Calculated properties

| crystal | space group | case | functional | remark | result |
|---|---|---|---|---|---|
| monoclinic hafnium oxide | - | complex formed by the hydrogen interstitial and indium incorporated on the hafnium sublattice, charge -1, spin 1/2, about C1 symmetry, nucleus: H with 1 O at 0.98 Å and 1 Hf at 2.38 Å, part of the defect, 2.38 Å from the atom with the most spin | DD-PBE0 on HSE06 geometries | this charge is never the stable one | isotropic component of the ¹H hyperfine tensor 7.49 MHz; ¹H anisotropic hyperfine constant b (A∥ = a + 2b) 1.98 MHz; spin density integrated over the atom's Voronoi cell 0.011 electrons |
| ZB gallium arsenide | - | complex formed by the hydrogen interstitial and sulfur incorporated on the arsenic sublattice, charge +1, spin 1/2, about C3v symmetry, nucleus: H with 1 S at 1.60 Å and 1 Ga at 1.76 Å, part of the defect, 1.6 Å from the atom with the most spin | DD-PBE0 on HSE06 geometries | this charge is never the stable one | isotropic component of the ¹H hyperfine tensor 188 MHz; ¹H anisotropic hyperfine constant b (A∥ = a + 2b) 16.0 MHz; spin density integrated over the atom's Voronoi cell 0.232 electrons |
| ordered Hf0.5Zr0.5O2 | Pc | complex formed by the hydrogen interstitial and scandium incorporated on the hafnium sublattice, polar orthorhombic phase, Hf and Zr in alternate (001) planes, charge -1, spin 1/2, about C1 symmetry, nucleus: H with 1 O at 1.00 Å, 1 Sc at 2.36 Å and 1 Hf at 2.42 Å, part of the defect, 2.6 Å from the atom with the most spin | hybrid DFT (HSE06) | this charge is never the stable one | isotropic component of the ¹H hyperfine tensor 5.16 MHz; ¹H anisotropic hyperfine constant b (A∥ = a + 2b) 17.1 MHz; spin density integrated over the atom's Voronoi cell 0.195 electrons; spin-up minus spin-down s occupation in the atom's PAW sphere 0.003 electrons; integrated p spin density inside the atomic PAW sphere 0.012 electrons |
| α-alumina | - | complex formed by the hydrogen interstitial and hafnium incorporated on the aluminum sublattice, charge -1, spin 1/2, about C1 symmetry, nucleus: H with 1 Al at 1.69 Å and 1 Hf at 1.76 Å, part of the defect, 1.76 Å from the atom with the most spin | DD-PBE0 on HSE06 geometries | - | isotropic component of the ¹H hyperfine tensor -21.4 MHz; ¹H anisotropic hyperfine constant b (A∥ = a + 2b) 7.00 MHz; spin density integrated over the atom's Voronoi cell 0.067 electrons |